| Formula | Case | Functional | Remark | Bond dissociation energy at 0 K [eV] |
|---|---|---|---|---|
| the gas-phase dissociation CoOF2 → CoF2 + O | - | ωB97M-V//ωB97X-D3(BJ) | not checked against measurements; unsure, as CCSD(T) disagrees | 1.41 |
| unimolecular gas-phase decomposition of Ir(C2H4)(CO) to Ir(C2H4) + CO | - | PBE0-D3(BJ)//ωB97X-D3(BJ) | not checked against measurements | 2.53 |
| gas-phase bond fission of Si2H3 yielding SiH2Si + H | parent molecule: disilenyl radical | r²SCAN-D4//ωB97X-D3(BJ) | not checked against measurements | 2.92 |
| the gas-phase dissociation GaMe2(acac) → GaMe(acac) + CH3 | acac: acetylacetonato | B2GP-PLYP-D3(BJ)//ωB97X-D3(BJ) | not checked against measurements | 3.34 |
| reaction NO(g) → N(g) + O(g) | - | PBE0-D3(BJ)//ωB97X-D3(BJ) | not checked against measurements | 6.51 |
| gas-phase dissociation AlHMe2 → AlHMe + CH3 | - | B2GP-PLYP-D3(BJ)//ωB97X-D3(BJ) | not checked against measurements | 3.45 |
| gas-phase bond fission of LaCl2(SH) yielding LaCl(SH) + Cl | - | ωB97M-V//ωB97X-D3(BJ) | not checked against measurements | 5.44 |
| gas-phase dissociation WO2(NMe2) → WO2 + NMe2 | - | CCSD(T)//ωB97X-D3(BJ) | not checked against measurements | 4.29 |
| gas-phase dissociation Hf(NMe2)(OH)3 → Hf(OH)3 + NMe2 | - | PBE0-D3(BJ)//ωB97X-D3(BJ) | not checked against measurements | 3.81 |
| gas-phase dissociation PH2(SMe) → PH(SMe) + H | - | B2GP-PLYP-D3(BJ)//ωB97X-D3(BJ) | not checked against measurements | 3.04 |
| gas-phase dissociation n-C3F7 → C2F4 + CF3 | parent molecule: heptafluoropropyl radical | PBE0-D3(BJ)//ωB97X-D3(BJ) | not checked against measurements | 1.72 |
| gas-phase dissociation InEt(hmds) → InEt + hmds | hmds: bis(trimethylsilyl)amido | r²SCAN-D4//ωB97X-D3(BJ) | not checked against measurements | 2.12 |